First-principles data

At the r2SCAN+rVV10 level, wurtzite Al0.75Sc0.25N with oxygen substituted on 6.25% of anion sites and a compensating cation-vacancy concentration of 2.08% of cation sites ((0001) film at +1% biaxial strain, one quasi-random Al35Sc12N45O3 cell, single domain) (remark: not checked against measurements) shows a piezoelectric constant e33 of 2.30 C/m², a piezoelectric constant e31 of -0.62 C/m², a piezoelectric constant e15 of -0.20 C/m² and a piezoelectric constant e31,f of a clamped film of -1.82 C/m².